DFT results

| Compound | Space group | System | Theory | Remark | Result |
|---|---|---|---|---|---|
| CdAl7Ir2Ca2 | #10 | - | r2SCAN | - | average volume per atom 19.4 Å^3/atom |
| V3ZrO8 | #8 | - | PBEsol | - | formation energy per atom -2.67 eV atom⁻¹ |
| Ir8Li3CuGe4 | I4/mmm | - | PET-OMAD-S (machine-learned potential) | without LO-TO splitting | highest phonon wavenumber at q = 0 (without LO–TO splitting) 484 cm^-1 |
| CuTiHf | #65 | - | PBEsol | - | elastic Debye temperature θD 320.4 K |
| Ni9TiZrY | #160 | -1% biaxial strain in the (0001) plane | PBEsol | - | electronic DOS in a window of about ±0.4 eV centered on the Fermi energy 1.062 states/eV per atom; E_strain 2.818 meV/atom; avg. in-plane stress (+ = tension) -3.687 GPa |
| HgAg2SiO4 | #82 | - | PBEsol | - | formation energy per atom -1.10 eV atom⁻¹ |
| ReVSe4 | #8 | - | rVV10 | - | electronic DOS in a window of about ±0.2 eV centered on the Fermi energy 0.369 states/eV per atom |
| AlScYLaO6 | #146 | -1% uniaxial strain along [11-20] | r²SCAN+rVV10 | - | average volume per atom 12.3 Å^3/atom |
| Cd4SSe2Te | #115 | -0.5% uniaxial strain along [001] | HSE06 | - | computed E_gap 1.37 eV |
| CdPtIr5La2 | #8 | at 5 GPa | PET-OMAD-S (machine-learned potential) | - | average volume per atom 18.5 Å^3/atom |
| In7N3Sb2As2 | P1 | - | PBEsol | - | average volume per atom 23.0 Å^3/atom |
| Pd3Sb2Sn3 | #166 | - | PET-OMAD-S (machine-learned potential) | - | C44 41.90 GPa; ν (Hill average) 0.415; longitudinal acoustic velocity (polycrystalline average) 3.369 km s⁻¹; shear sound speed (polycrystalline) 1.282 km s⁻¹; elastic Debye temperature θD 156.6 K |
| Cu2FeAl2 | #139 | - | MACE-MPA-0 (machine-learned potential) | - | G_VRH 76.49 GPa; VRH Young's modulus 196.7 GPa; C11 206.7 GPa; C12 132.4 GPa; C13 122.3 GPa; C33 208.6 GPa |
| Al4InP4N | #44 | - | r2SCAN | - | density 3.132 g/cm³; average nearest-neighbor distance ⟨dNN⟩ 2.272 Å; unit-cell parameter a 3.749 Å; lattice constant b 3.842 Å; c-axis length 26.55 Å; mean distance between the nitrogen site and the 4 closest atoms 2.142 Å |
| GeSeS | P4/mbm | - | LDA | - | electronic DOS in a window of about ±0.4 eV centered on the Fermi energy 0.135 states/eV per atom |
| Ta2Co | I4/mcm | +3% uniaxial strain along [110] | mTASK | doubtful: the average over energy may be far from the value at the Fermi level itself, and can even change the other way | electronic DOS in a window of about ±0.2 eV centered on the Fermi energy 0.776 states/eV per atom |
| Al4GaN2P3 | #119 | +0.5% uniaxial strain along [001] | PBEsol | - | average volume per atom 15.7 Å^3/atom |
| NiBa3O4 | #167 | - | PBEsol | - | unit-cell parameter a 7.738 Å; c-axis length 16.49 Å; density 6.229 g/cm³; average nearest-neighbor distance ⟨dNN⟩ 2.258 Å; smallest first-neighbour distance of oxygen 1.812 Å; largest O–ligand distance in the first coordination shell 2.704 Å |
| CoRu5Ta2 | #123 | - | PET-OMat-S (machine-learned potential) | - | lowest zone-center optical phonon frequency (negative if imaginary) 102.8 cm^-1 |
| Ga5NiSc | #123 | - | PBEsol+DMFT | - | maximum PM-phase persistent d-shell moment 0.023 μB; largest instantaneous d-shell moment m_inst 0.978 μB; quasiparticle mass enhancement factor m*/mb 1.041 |
| Pd5Ag2Bi | I4/mmm | - | PET-MAD-S 1.6 (machine-learned potential) | - | average volume per atom 16.7 Å^3/atom |
| Al2SbAs | R-3m | - | SOGGA | - | average volume per atom 26.6 Å^3/atom |
| ZnCuHf | #189 | - | SevenNet-0 (machine-learned potential) | - | average volume per atom 16.0 Å^3/atom |
| wurtzite InN | P63mc | +2.25% biaxial strain in the (0001) plane | LDA | - | E_strain 12.28 meV/atom; avg. in-plane stress (+ = tension) 5.555 GPa |
| U2NiZnSn2 | P-6m2 | - | vdW-DF-cx | - | net magnetization 0.77 μB per atom |
| MgAu3Mn | #11 | - | HSE06 | - | computed E_gap 0.00 eV |
| KCdBiBr6 | P312 | - | r2SCAN | - | average volume per atom 36.4 Å^3/atom |
| Ga5Cu2Ba | #71 | - | SevenNet-0 (machine-learned potential) | - | average volume per atom 19.2 Å^3/atom |
| TaZrN2 | #51 | - | WC | doubtful: it includes the strain energy of another functional's geometry | formation energy per atom -1.78 eV atom⁻¹ |
| Ga3AgEu | #107 | - | PET-OMat-S (machine-learned potential) | not the ground state | bulk modulus K 53 GPa |
| Al2Hf2O7 | C2/m | - | BLYP | - | electron effective mass 0.67 m0 |
| Co5RuW2 | #38 | -3% uniaxial strain along [010] | PET-OMat-S (machine-learned potential) | - | average volume per atom 11.9 Å^3/atom |